* Al8SbAs7 in F-43m, As on Al's site, site 16e at 0.13 0.13 0.13: r2SCAN with HSE06 band edges transition level above valence band (+2/+1) 0.44 eV, transition level below conduction band (+2/+1) 1.22 eV, transition level above valence band (+1/0) 0.88 eV, transition level below conduction band (+1/0) 0.77 eV
* Ge2SiO6 in C2/c, no. 15, substitutional Cl impurity at the O site, Wyckoff position 8f (0.25, 0.05, 0.71), at the chemical potential limit most favorable to the defect: r2SCAN with HSE06 band edges formation energy with Fermi level at valence band top (charge +1) -1.75 eV, formation energy with Fermi level at valence band top (charge 0) 2.46 eV, formation energy with Fermi level at valence band top (charge -1) 5.93 eV
* NdBi2O4Br in P4/mmm, Se on Br's site, in the growth that favours it most: r2SCAN with HSE06 band edges (remark: further charges may be stable) formation energy with Fermi level in mid gap 0.62 eV
* C5H5CoN5O3(001) surface in P-1, no. 2, top layer H, then HO: r2SCAN+rVV10 surface energy 0.24 J/m²
* Sr(NO3)2 in Pa-3, Na on Sr's site: r2SCAN with HSE06 band edges (remark: further charges may be stable) unpaired electrons (charge 0) 1, unpaired electrons (charge -1) 0.00
* CaRu2As2 in I4/mmm, neutral As vacancy, As-rich: DFT (r2SCAN) unrelaxed formation energy 4.46 eV, change of net moment 0.0 μB
* α-quartz GeO2 in P3121, Y on Ge's site next to interstitial H: hybrid DFT (HSE06) (remark: shallow levels aren't counted) lowest stable charge 0 e
* CaFeO2(101) surface in P-42_1m, no. 113, top layer O, then Fe: r2SCAN+U moment within spheres of topmost atoms (Fe) 3.09 μB
* Ag2GeS3 in Cmc2_1, no. 36, Ag monovacancy, defect formation energy minimized over growth conditions: r2SCAN with HSE06 band edges formation energy with Fermi level at valence band top (charge 0) 1.07 eV, formation energy with Fermi level at valence band top (charge -1) 1.19 eV
* CaGe4O9(100) surface in C2, no. 5, top layer O, then Ge (out of GeO), O (out of GeO) and O, from the bulk band edges: DFT (r2SCAN) ionization potential 8.45 eV
* rhombohedral CoZrF6(10-14) surface, top layer a half-occupied layer of F, then a half-occupied layer of F and CoZrF2, from the bulk band edges: r2SCAN+U electron affinity 4.39 eV
* NaLi3SiO4 in I4_1/a, no. 88, substitutional N impurity at the O site, Wyckoff site 16f, x = 0.05, y = 0.42, z = 0.7: hybrid DFT (HSE06) transition level above valence band (+1/0) 1.47 eV, transition level below conduction band (+1/0) 5.01 eV, transition level above valence band (0/-1) 3.12 eV, transition level below conduction band (0/-1) 3.35 eV
* BaAg2MgV2O8 in P-3, (10-10) surface, ending in O (out of AgVO2) over AgVO (out of AgVO2) and O, from the bulk band edges: hybrid DFT (HSE06) ionization potential 7.83 eV
* Zr5AlSn3 in P63/mcm, (10-10) surface, ending in Sn over Zr: DFT (r2SCAN) tensile surface stress averaged over directions 2.4 N/m
* α-GaN, vacancy–H defect pair (V_N–H_i): DFT (r2SCAN) (remark: the atom fills the vacancy) metastable transition level above valence band (+2/+1) 1.85 eV
* BiPtSe in P2_13, no. 198, neutral Se monovacancy, under selenium-rich conditions: DFT (r2SCAN) unrelaxed formation energy 2.12 eV, change of net moment 0.0 μB
* CuScS2 in P3m1, no. 156, substitutional P impurity at the S site, 1c site (2/3, 1/3, 0.14), most favorable growth conditions for the defect: r2SCAN with HSE06 band edges formation energy with Fermi level in mid gap 0.66 eV
* La2MgNiO6 in R-3, Er on La's site, in the growth that favours it most: r2SCAN with HSE06 band edges (remark: further charges may be stable) formation energy with Fermi level at valence band top (charge +2) 0.42 eV, formation energy with Fermi level at valence band top (charge 0) 0.98 eV
* rock-salt MgO, B–Ti defect pair (B_Mg–Ti_Mg): PBE0 (remark: B_Mg–Ti_Mg can rearrange into a lower defect) binding energy (positive if they attract) (B_Mg(+1) + Ti_Mg(+2) → B_Mg–Ti_Mg(+3)) 0.08 eV, binding energy (positive if they attract) (B_Mg(+1) + Ti_Mg(+1) → B_Mg–Ti_Mg(+2)) 0.12 eV, binding energy (positive if they attract) (B_Mg(+1) + Ti_Mg(0) → B_Mg–Ti_Mg(+1)) 0.19 eV, binding energy (positive if they attract) (B_Mg(0) + Ti_Mg(0) → B_Mg–Ti_Mg(0)) 0.16 eV, binding energy (positive if they attract) (B_Mg(-1) + Ti_Mg(0) → B_Mg–Ti_Mg(-1)) 0.60 eV
* cubic perovskite RbMnCl3(211) surface, top layer a half-occupied layer of Cl, then RbMnCl, from the bulk band edges: hybrid DFT (HSE06) electron affinity 2.81 eV
* BaNdGaO4 in P2_12_12_1, no. 19, antisite Nd on the Ga sublattice: r2SCAN with HSE06 band edges zero phonon line (hole capture at charge -2) 4.01 eV, relaxation energy (hole capture at charge -2) 1.26 eV, mean phonon energy (hole capture at charge -2) 47 meV, classical barrier to nonradiative capture (hole capture at charge -2) 1.50 eV, emission peak if radiative (hole capture at charge -2) 2.75 eV, emission width at 300 K (hole capture at charge -2) 0.68 eV
* CaMgSe2 in R-3m, no. 166, substitutional Al impurity at the Mg site, defect formation energy minimized over growth conditions: r2SCAN with HSE06 band edges formation energy with Fermi level at valence band top (charge +1) -1.04 eV, formation energy with Fermi level at valence band top (charge 0) 1.49 eV, formation energy with Fermi level at valence band top (charge -1) 4.38 eV
* β-Ga2O3 in C2/m, Ca on Ga's site next to Ge on Ga's site: hybrid DFT (HSE06) net spin moment (charge +1) 1 μB, net spin moment (charge 0) 0 μB
* vacancy-ordered double perovskite Cs2SnCl6 in Fm-3m, (331) surface, ending in 2 Cl over CsCl, from the bulk band edges: r2SCAN+rVV10 electron affinity 4.49 eV